Within r2SCAN+rVV10, cubic ordered HgSe<sub>0.875</sub>S<sub>0.125</sub> [F-43m, No. 216] is found to have a magnetic moment per atom of 0.00 μB per atom.